Simulation summary

DFT-r2SCAN gives TaNb6Ga intermetallic (space group Pm-3) a V/N of 18 Å³ per atom.
HSE06+D3 gives CuCdGaS3 (space group Cm) a V/N of 20 Å³ per atom.